DFT results

thermal ALD of rhodium on Rh(211) with [RhCl(PF3)2]2 as the precursor and SiH4 as the co-reactant, doses: 10 Pa for 2 s then 100 Pa for 10 s, with 5 s purges by a mean-field microkinetic model on rev-vdW-DF2 (worse than guessing on published processes) (remark: this model missed its lab check; every site acts as a step edge in the model; some by-products' volatility is assumed; saturation is unsure, as dense layers rebuild the surface; no growth of Rh, with solid Si favoured; that may be false, as this functional puts deposition too far uphill) -> net Rh growth per cycle at 100 °C 0.0068 atoms/nm²
thermal RhSi ALD (first pulse: RhH(PF<sub>3</sub>)<sub>4</sub>, second pulse: SiH<sub>3</sub>CH<sub>3</sub>, substrate: Si-terminated RhSi(011), prototype: MnP, axes: b < a < c), doses: 10 Pa for 2 s then 100 Pa for 10 s, with 5 s purges by a mean-field microkinetic model on optB88-vdW//rev-vdW-DF2 (worse than guessing on published processes) (remark: this model missed its lab check; growth from the precursor alone may be false; saturation is unsure, as dense layers rebuild the surface; no growth of RhSi, with solid C favoured; that may be false, as this functional puts deposition too far uphill; not yet steady) -> net Rh growth per cycle at 200 °C 0.00 atoms/nm², net Si growth per cycle at 200 °C 0.00 atoms/nm²